First-principles data

Q: What does AM05 give for Ba on the Cs site (Ba_Cs) (site 2 of 2) in Cs2Sn2O3 (R-3m) (25% Ba doping)?
A: The theoretical largest energy gap near the Fermi level is 0.628 eV and the theoretical energy separation between the highest filled and lowest empty states is 0.000 eV.

Task: estimate the HISS result for Au on the Pt site (Au_Pt) (site 3 of 3) in Pt3SnSeS7 (Cm) (8.33% Au doping).
Answer: total spin magnetic moment of the cell 1 Bohr magnetons and largest on-site spin moment 0.238 Bohr magnetons